DFT results

* hcp Co, copper–vacancy pair, in the lowest-energy configuration along its migration path: GGA-PBEsol m_loc (solute) 0.1 μ_B, defect-induced magnetic moment change ΔM -2.7 μ_B